[ωB97X-D3(BJ)] reactant complex of the gas-phase protolysis IrCp(CO)2 + HCOOH → Ir(HCOO)(CO)2 + CpH, singlet: Ir-C bond length (bond that breaks during the reaction) = 2.24 angstrom, Mayer bond order of the Ir–C bond broken in the reaction = 1.83, H-O bond length (bond that breaks during the reaction) = 0.99 angstrom, Mayer bond order of the H–O bond broken in the reaction = 0.87, iridium–oxygen distance for the bond that the reaction forms = 3.46 angstrom, MBO of the Ir–O bond that forms in the reaction = 0.00
[r²SCAN on r²SCAN+rVV10 geometries] Sc_Al–V_N complex at the 180° (10-10) domain wall in wurtzite AlN, the zigzag inversion boundary IDB*, charge +1, defect at (0.333, 0.667, 0) and (-0.333, 0.333, 0) of the non-polar parent's cell, one defect per 93 Å² of wall (remark: not checked against measurements; uncorrected for its images' field, which can attract the wall): defect binding energy at the domain wall, where positive values favor binding = 0.302 eV, magnitude of ΔE between the domains on either side of the wall = 0.000 eV
[hybrid DFT (HSE06)] In-substituted polar orthorhombic HfO₂ with In on 12.5% of cation sites and 3.12% of the O sites vacant to compensate it, stress-free, one quasi-random Hf28In4O62 cell (remark: not checked against measurements): bulk modulus (Voigt–Reuss–Hill average) = 200 GPa, Hill shear modulus, GH = 98 GPa
[scalar-relativistic CCSD(T)] pair of neutral K and Mn atoms in vacuum, lowest electronic state found, relative to the separate atoms (remark: not checked against measurements; less sure, as one determinant describes the pair poorly): E_int at R = 2 Å = 3.840 eV, E_int at R = 2.2 Å = 2.451 eV
[transition-state theory on r²SCAN-D4//PBE0-D3(BJ)] gas-phase reaction SbH2(OtBu) → SbH2(OH) + Me2C=CH2 (remark: not checked against measurements): log10[k∞(200 °C)/s⁻¹] = -9.2, log10[k∞(300 °C)/s⁻¹] = -5.2, log10[k∞(400 °C)/s⁻¹] = -2.4
[r²SCAN+rVV10] single Ru adatom on the Cu_0.75Au_0.25 top layer of Cu(111) (remark: the added element's arrangement is assumed): d_min(adatom–Cu) at the saddle point of the lowest-energy hopping path = 2.30 angstrom, height above the topmost atom of the clean surface at the saddle point of the lowest-barrier hop = 1.71 angstrom, QTAIM (Bader) charge at the saddle point of the lowest-barrier hop = 0.25 e, abs(μ_spin) on the adatom (Hirshfeld, easiest-hop saddle) = 2.66 μ_B
[scalar-relativistic ωB97M-V] pair of neutral Tc and Sb atoms in vacuum, lowest electronic state found, relative to the separate atoms (remark: not checked against measurements): E_int at R = 1.4 Å = 47.68 eV, E_int at R = 1.5 Å = 31.18 eV, E_int at R = 1.6 Å = 19.59 eV, E_int at R = 1.8 Å = 6.511 eV, E_int at R = 2 Å = 0.886 eV, E_int at R = 2.2 Å = -1.204 eV
[DFT (r2SCAN)] Sb-substituted polar orthorhombic ZrO₂ with Sb on 18.8% of cation sites and 4.69% of the O sites vacant to compensate it, stress-free, one quasi-random Zr26Sb6O61 cell (remark: not checked against measurements): cell length a = 5.369 angstrom, unit-cell parameter b = 5.115 angstrom, c-axis lattice constant = 5.154 angstrom
[LC-ωPBE-D3(BJ)/SMD//B3LYP-D4] aqueous-phase scission of the silicon–oxygen bond in SiF₃-OSi(OH)₃ (a molecular model for SiO₂) by the NH₂O⁻ ion, 3 further explicit waters, etchant at 1 mol/L, associative path (remark: this method missed its lab check; the change with temperature is unreliable): base-10 logarithm of the per-bond Eyring rate in s⁻¹ at 80 °C and an etchant concentration of 1 mol L⁻¹ = 4.6
[r²SCAN molecular dynamics] bare Pt(111), one impact of a neutral 6.8 eV Xe atom, incident at 45° from the normal, on a line that passes 1.08 Å from Pt at the top and 1.87 Å from Pt at the top, slab at 0 K (remark: one trajectory, not a mean): maximum penetration depth of Xe below the topmost surface atom (negative if above it) = -1.79 angstrom, projectile–Pt d_min over the whole run = 2.23 angstrom, max. recoil KE of any Pt slab atom = 1.18 eV
[detailed balance with unit sticking on RPBE//rev-vdW-DF2] SiCl₂ adsorbed on the W(110) surface (remark: the same calculation in rev-vdW-DF2 missed its lab check on binding energies; some starts fell apart, so it may be short-lived): log10(k_des/s⁻¹) at 200 °C = -4.9, log10(k_des/s⁻¹) at 300 °C = -1.1, log10(k_des/s⁻¹) at 400 °C = 1.5
[optB88-vdW//r²SCAN+rVV10] bare TiSi₂(001) in the C54 phase, tricarbonyl(trimethylenemethane)ruthenium adsorbed on a full inhibitor layer of trimethoxy(propyl)silane (bound by Si(nPr)(OMe)3 → SiC5H13O2* + CH3O*; 1.3 per nm²), 1.57 nm² cell (remark: not checked against measurements; the slab has a lower form): adsorption energy of the intact molecule, negative when bound = -0.89 eV
[rev-vdW-DF2] Cl_S in free-standing puckered monolayer SnS (remark: depends on the cell's size; a carrier spreads over the cell; one charge is never the lowest in HSE06 (negative U); such values missed their lab check): (+/0) charge transition level above the VBM = 1.27 eV, (+/0) charge transition level below the CBM = 0.23 eV, vacuum-referenced (+1/0) charge transition level = -3.52 eV, (0/−) charge transition level above the VBM = 1.65 eV, (0/−) charge transition level below the CBM = -0.14 eV, vacuum-referenced (0/-1) charge transition level = -3.14 eV
[DFT (PBEsol)] Na2HgPb (space group Cmcm), r2SCAN structure, axes c < b < a: average carrier speed at the Fermi level = 5.76 ×10⁵ m/s
[hybrid DFT (HSE06)] beta-Ga2O3 (space group C2/m), Na on Ga's site, charge -1, spin 1/2, on the Ga site with 6 O at a mean 2.00 Å, about C1 symmetry, nucleus: Na with 6 O at 2.11 to 2.28 Å, part of the defect, 2.28 Å from the atom with the most spin (remark: the isotropic part lacks core polarization): isotropic part of the sodium-23 hyperfine tensor = -3.29 MHz, b(²³Na) [A∥ = a + 2b] = 2.81 MHz
[rev-vdW-DF2 with HSE06 band edges] alpha-germanium monotelluride, N at the Te position (N_Te), with the pure elements as reservoirs (remark: not checked against measurements): ΔHf (EF = E_VBM + Eg/2) = 1.28 eV, stable charge state q at midgap EF = -1 e
[transition-state theory on optB88-vdW//r²SCAN+rVV10] amorphous HfO₂ with 6.7×10¹⁴ OH/cm², reaction O-[C3H9Si]* + Ru(EtCp)2 → O-Ru(EtCp)* + [C3H9Si]EtCp (Ru(EtCp)2 = bis(ethylcyclopentadienyl)ruthenium) at a full inhibitor layer of (dimethylamino)trimethylsilane (bound by SiMe3(NMe2) + H* → SiC3H9* + C2H7N; 2.5 per nm²), less one molecule per cell,, 1.19 nm² cell, gas at 10 Pa (remark: not checked against measurements; a higher saddle may lie on the way; an unconfirmed saddle; one patch of a glass that a learned potential made; with estimated vibrations): log10 of the surface reaction rate constant relative to the adsorbed state, k in s⁻¹, T = 250 °C = -27.7
[rev-vdW-DF2] Al(CH₂CHCH₂)(N(CH₃)₂)2(ads) on CoAl(110) with Al/Co surface termination (remark: this method missed its lab check; the program warned about an electronic state): ΔE_ads (negative for stable adsorption) = -3.39 eV, formation energy relative to Al(s), CH₄(g), NH₃(g) and H₂(g) = 3.28 eV
[r²SCAN+rVV10] H–Si(100)(2×1) with one Si–H bond per dimer atom, Cl atom (in Cl3Si; bonded to Si; one of 3 alike) of the adsorbed product of the step Si-H* + SiCl4 → Si-SiCl3* + HCl, coverage 0.85 per nm² (remark: the product may have lower forms): chlorine–silicon bond length = 2.05 angstrom, Δz above the uppermost heavy atom of the adsorbate-free surface = 3.2 angstrom
[rev-vdW-DF2] ruthenium cluster (n = 6) on a monolayer WSe₂ support, lowest form found, unreacted with the surface (remark: the same calculation in r2SCAN+rVV10 missed its lab check; its magnetic state differs between methods): Eb = [n E_adatom/slab − E_cluster/slab − (n − 1) E_slab]/n = 1.77 eV, detachment energy of one atom to an isolated adatom = 2.22 eV, energy per atom relative to the bulk metal = 2.88 eV, cluster binding energy per atom with respect to atoms in vacuum (> 0 if bound) = 4.28 eV, energy required to break up into separate 3- and 3-atom clusters on the surface = 4.24 eV
[CCSD(T)//ωB97X-D3(BJ)] gaseous CoCl(CO), name: carbonylchlorocobalt (remark: not checked against measurements): IP_vert = 9.31 eV, adiabatic IE = 8.89 eV, EA_vert = 1.66 eV, electron affinity E(optimized neutral) − E(optimized anion) = 1.99 eV, vertical electron detachment energy of the anion = 2.12 eV
[PBE0-D3(BJ)//ωB97X-D3(BJ)] the gas-phase dissociation AuCl(PF3) → Au(PF3) + Cl (remark: not checked against measurements): energy required to break the bond at T = 0 K = 4.50 eV
[r²SCAN+rVV10] Ag_5 cluster on H-terminated 4H-SiC(0001) (one H per top-layer Si atom), lowest form found, unreacted with the surface (remark: this method missed its lab check; the flat form isn't level): Eb = [n E_adatom/slab − E_cluster/slab − (n − 1) E_slab]/n = 1.20 eV, detachment energy of one atom to an isolated adatom = 1.50 eV, energy per atom relative to the bulk metal = 1.60 eV, cluster binding energy per atom with respect to atoms in vacuum (> 0 if bound) = 1.57 eV, energy required to break up into separate 3- and 2-atom clusters on the surface = 1.65 eV
[ωB97X-D3(BJ)] gaseous WMe⁺, quintet, cation of: methyltungsten: energy of zero-point vibrations = 0.893 eV, lowest harmonic vibrational frequency = 162 cm^-1, maximum harmonic vibrational wavenumber = 3180 cm^-1